Computed values

PdAu4Al (space group Amm2) was studied in hybrid DFT (HSE06), where its computed energy gap equals 0.00 eV.
Within MS-B86bl, SrScCuSSe2 (space group Cmcm) is found to have a computed energy gap of 0.98 eV.
Mg2Sc3Ni2 (110) (space group Cmmm) (7.2 Å film) was studied in hybrid DFT (HSE06), where its computed energy gap equals 0.00 eV.
Be2HgZnTe4 (space group P3m1) was studied in HISS, where its computed energy gap equals 1.83 eV.
Within hybrid DFT (HSE06), NbRuP (001) (space group Pnma) (7.1 Å film) is found to have a computed energy gap of 0.00 eV.
Within hybrid DFT (HSE06), La8Zn (110) (space group I4/mmm) (7.5 Å film) is found to have a computed energy gap of 0.00 eV.
Within hybrid DFT (HSE06), Ti9In2GaN3 (space group P-3m1) is found to have a computed energy gap of 0.00 eV.
LaAu6 (010) (space group C2/c) (7.8 Å film) was studied in r2SCAN+SOC, where its computed energy gap equals 0.00 eV.
Mg2Rh3Si (010) (space group Cmmm) (19.0 Å film) was studied in optB88-vdW, where its computed energy gap equals 0.00 eV.
CaPd2GaGe (100) (space group P4/nmm) (6.2 Å film) was studied in DFT (r2SCAN), where its computed energy gap equals 0.00 eV.
Ca3MoO6 (space group R-3) was studied in DD-RSH-CAM, where its computed energy gap equals 5.33 eV.
Within HISS, Sc2Mn2SiGe (space group Pmn21) (remark: not the ground state) is found to have a computed energy gap of 0.00 eV.
Cu2HgSiS4 (space group I-42m) was studied in GW (G0W0@HSE06), where its computed energy gap equals 1.46 eV.
Mg2Zn2TeSe3 (space group Cm) was studied in PBE0-1/3, where its computed energy gap equals 3.07 eV.
TaTi2O6 (001) (space group P42/mnm) (13.4 Å film) was studied in hybrid DFT (HSE06), where its computed energy gap equals 0.00 eV.
Within hybrid DFT (HSE06), the (10-10) surface of Ca2RhAl3 (space group P63/mmc) (4.8 Å film) is found to have a computed energy gap of 0.00 eV.